At the LDA level, Zr₃TiSe₄Te₄ [P3m1] (remark: doubtful: it includes the strain energy of another functional's geometry) shows an enthalpy of formation of -1.11 eV/atom. At the PBE+U level, CoPdK₃O₄ [Cmcm] shows an enthalpy of formation of -1.47 eV/atom. Measurements on SiO2 (low quartz (α-quartz), P3121) find a formation enthalpy of -910.9 kJ/mol, or -3.147 eV/atom (298 K). At the PBEsol level, SiO₂ (silica) [I4₁/amd] shows an enthalpy of formation of -2.74 eV/atom. At the r2SCAN level, BaSrTi₂O₆ (BST50) [Pm] (remark: doubtful: it includes the strain energy of another functional's geometry) shows an enthalpy of formation of -3.44 eV/atom. At the revPBE level, NiAg [P-6m2] shows an enthalpy of formation of 0.32 eV/atom. According to r2SCAN, TaTiCa₂O₆ [P4/mmm] (remark: doubtful: it includes the strain energy of another functional's geometry) has an enthalpy of formation of -3.27 eV/atom. According to LDA, In₂B₂PAs₃ [R3m] has an enthalpy of formation of 0.28 eV/atom. At the LDA level, Pb2SSe [C2/c] shows an enthalpy of formation of -0.57 eV/atom. At the PBE level, K₂GeO₃ (potassium metagermanate) [C2/c] shows an enthalpy of formation of -1.59 eV/atom. At the PET-OMAD-S (machine-learned potential) level, MoP (molybdenum phosphide) [P6₃/mmc] (NiAs-type before relaxation) shows an enthalpy of formation of -0.67 eV/atom. According to LDA, GeBiSbTe₄ [I-4m2] has an enthalpy of formation of 0.02 eV/atom. According to MACE-MPA-0 (machine-learned potential), C2Ge5Si5 [P3m1] has an enthalpy of formation of 0.31 eV/atom. According to PBE, Al₂NiNb [I-4m2] (remark: doubtful: it includes the strain energy of another functional's geometry) has an enthalpy of formation of -0.27 eV/atom. At the PBE level, Ba₂AlTaO₆ (barium aluminum tantalate) [P4/mmm] (remark: doubtful: it includes the strain energy of another functional's geometry) shows an enthalpy of formation of -2.90 eV/atom. According to PBEsol, ZrNF [F-43m] has an enthalpy of formation of -2.42 eV/atom. At the PBEsol level, NbTaCN [P6₃mc] shows an enthalpy of formation of -0.95 eV/atom.